DFT results

crystal, case, method, remark, "mean d(O–Ga) of intact back bonds, post-modification, surface O with 1 added H [angstrom]"
reconstructed clean β-Ga₂O₃(010) surface after adsorption of 10.2 HCl molecules per nm², 1.37 nm² supercell, r2SCAN+rVV10, "a rebuilt layer, which a real surface needn't reach", 1.910